Simulation summary

compound & space group & theory & density of states at the Fermi level [per eV per atom] \\
\hline
TaNbMo4 & Cmmm & DFT (r2SCAN) & 0.41 \\
C1b MnAuSb & - & DFT (r2SCAN) & 0.33 \\